Calculated properties

1. marcasite-type FeSe2 (Pnnm): PBEsol+U calculated maximum bandgap in the neighbourhood of the Fermi energy 0.811 eV, calculated HOMO-LUMO energy gap ΔE$_{HL}$ 0.811 eV; vs measured: band gap = 0.9 eV
2. ThCr2Si2-type LaCo$_{2}$P$_{2}$ (101) surface, 10.6 Å slab: DFT-PBE (remark: doubtful: it includes the strain energy of another functional's geometry) specific surface energy 1.42 J m⁻²
3. zinc-blende InN (110) surface, 3.6 Å slab: DFT-PBE average distance from each atom to its closest neighbor 2.071 angstrom, film thickness (nucleus to nucleus) 1.824 angstrom, minimum atomic pair distance r$_{min}$ 2.071 angstrom
4. Mg$_{4}$S$_{3}$Te (Amm2, #38): DFT-PBE volume per atom 25.6 Å³ per atom
5. Zr$_{2}$O$_{2}$STe (100) surface (P2$_{1}$, #4), 5.8 Å slab: DFT-PBE electron affinity χ 3.96 eV
6. Pb3SnTe4 (P4/mmm), Au substituting for Pb (site 2 of 2), 1 in 12: PET-OMat-S (machine-learned potential) substitution energy 1.34 eV
7. Sn3Si3N8 (Pm), B substituting for Si (site 1 of 3), 1 in 6: optB86b-vdW calculated maximum bandgap in the neighbourhood of the Fermi energy 1.404 eV, calculated HOMO-LUMO energy gap ΔE$_{HL}$ 0.000 eV
8. CdZnTe2 (P3m1), B substituting for Zn, under +1.5% of biaxial strain in the (0001) plane, 1 in 9: DFT-PBEsol unit-cell parameter a 4.476 angstrom, c-axis length 7.196 angstrom, average bond length at the dopant site (4 nearest neighbors) 2.392 angstrom, relative variation of the volume per atom -1.023 %